Simulation summary

## La₃NS₃ in Pnma, #62
r²SCAN results
electronic permittivity: 6.38
ionic permittivity: 13.6
refractive index: 2.53
birefringence: 0.029
reflectance below the gap: 0.187
electronic polarisability: 26.1 Å³ per formula unit

## Ba3Ga3N5 in C2/c
HSE06 results
electronic permittivity: 5.60
refractive index: 2.37
birefringence: 0.092
reflectance below the gap: 0.165
electronic polarisability: 27.7 Å³ per formula unit

## blödite (Na₂Mg(SO₄)₂·4H₂O)
HSE06 results
electronic permittivity: 2.19
refractive index: 1.48
birefringence: 0.004
reflectance below the gap: 0.037
electronic polarisability: 16.6 Å³ per formula unit
lab value: refractive index 1.486 (bloedite, at 589 nm), size of the birefringence 0.004 (bloedite, single crystal, at 589 nm)

## C₁₆H₂₀MnN₈O₆ in P1̄, #2
HSE06 results
electronic permittivity: 2.85
refractive index: 1.69
birefringence: 0.362
reflectance below the gap: 0.066
electronic polarisability: 42.3 Å³ per formula unit

## AlZn₂CuTe₄ in I4̄2m, #121
r²SCAN and r²SCAN+rVV10 results
electronic permittivity: 8.23
ionic permittivity: 2.05
refractive index: 2.87
birefringence: 0.004
reflectance below the gap: 0.233
electronic polarisability: 37.2 Å³ per formula unit

## CrNaF₆ in Pnma, #62
r²SCAN+U and HSE06 results
electronic permittivity: 2.33
ionic permittivity: 3.29
refractive index: 1.53
birefringence: 0.025
reflectance below the gap: 0.044
electronic polarisability: 7.67 Å³ per formula unit

## CuNb₂O₆ (copper niobate) in C2/m, #12
HSE06 results
electronic permittivity: 4.53
refractive index: 2.13
birefringence: 0.138
reflectance below the gap: 0.130
electronic polarisability: 14.0 Å³ per formula unit

## RuAlBa₂O₆ in Fm3̄m, #225
HSE06 results
electronic permittivity: 5.45
refractive index: 2.33
birefringence: 0.000
reflectance below the gap: 0.160
electronic polarisability: 17.5 Å³ per formula unit

## GaCdAsS in R3m, #160
HSE06 results
electronic permittivity: 7.84
refractive index: 2.80
birefringence: 0.133
reflectance below the gap: 0.224
electronic polarisability: 15.9 Å³ per formula unit

## GdCl3 in P63/m
HSE06 results
electronic permittivity: 3.54
refractive index: 1.88
birefringence: 0.083
reflectance below the gap: 0.094
electronic polarisability: 10.8 Å³ per formula unit

## ScTaS4 in P2/m
HSE06 results
electronic permittivity: 8.99
refractive index: 3.00
birefringence: 1.046
reflectance below the gap: 0.250
electronic polarisability: 22.1 Å³ per formula unit

## AlSc₃O₆ in R3̄, #148
r²SCAN results
electronic permittivity: 4.01
ionic permittivity: 9.16
refractive index: 2.00
birefringence: 0.013
reflectance below the gap: 0.111
electronic polarisability: 13.1 Å³ per formula unit